Calculated properties

substitutional N_O defect at the (010) 180° domain wall of Pca2_1 HfO2, with the tetragonal pattern reversed and the polar layers in register, which is locally Pbca, at -2% biaxial strain across the polar axis, charge -1, defect at (0.25, 0.75, 0.25) of the non-polar parent's cell, 3-fold O site, one defect per 52 Å² of wall | r2SCAN+rVV10 | shortest bond of N (at its best place at the wall) 1.98 Å | Bader charge of N (at its best place at the wall) -1.70 e | shortest bond of N (in its preferred domain) 1.97 Å | Bader charge of N (in its preferred domain) -1.70 e